When the reaction GeH4 → GeH3* + H* (opening one of the surface's Si-Si bonds) on Si(110) at 1 ML H coverage (one H on every top-layer Si) (surface cell area 1.25 nm²) is calculated with r2SCAN+rVV10, the d_TS(Ge–Si) of the bond formed in the reaction is 2.54 Å, the d_TS(H–Si) of the bond formed in the reaction is 1.79 Å, the d_TS(Ge–H) of the bond cleaved in the reaction is 2.02 Å, the interatomic Si–Si distance at the TS for a bond that breaks is 2.49 Å and the lower limit on the imaginary-mode wavenumber at the TS is 603 cm^-1.